First-principles data

β-Ga$_{2}$O$_{3}$, Hf$_{Ga}$-Mg$_{Ga}$, charge +1, spin 1/2, on the Ga site with 6 O at a mean 2.00 Å and the Ga site with 6 O at a mean 2.00 Å, about C1 symmetry, nucleus: O with 3 Ga at 1.85 to 1.93 Å, 2.75 Å from the atom with the most spin by r2SCAN on HSE06 geometries (remark: in a test radical the isotropic part was over 25% off the all-electron value) => a$_{iso}$(¹⁷O) -7.06 MHz, anisotropic ¹⁷O hyperfine coupling constant b (A∥ = a + 2b) -8.80 MHz